Compound	Symmetry	Theory	Result	lab value
monoclinic BaAl₂ZrO₆	P2₁/m	GGA-PBEsol	density 4.534 g/cm³; mean distance to the nearest neighbour 1.871 Å; lattice constant a 5.309 Å; lattice constant b 9.687 Å; lattice constant c 5.391 Å; β of the conventional cell 90.40 °	-
monoclinic Pt₃PdSi₄	Pm	GGA-PBE	density 10.91 g/cm³; mean distance to the nearest neighbour 2.441 Å; lattice constant a 5.634 Å; lattice constant b 3.601 Å; lattice constant c 6.030 Å; β of the conventional cell 90.12 °	-
Ga2NSb	P-4m2	GGA-PBEsol	density 6.218 g/cm³; mean distance to the nearest neighbour 2.225 Å; lattice constant a 3.125 Å; lattice constant c 7.528 Å; mean distance from the Sb site to its 4 nearest neighbours 3.014 Å	-
wurtzite AlN	-	GGA-PBEsol	density 3.253 g/cm³; mean distance to the nearest neighbour 1.891 Å; lattice constant a 3.114 Å; lattice constant c 4.984 Å; mean distance from the Al site to its 4 nearest neighbours 1.894 Å	density = 3.23 g/cm³ (298 K), a = 3.112, c = 4.98 Å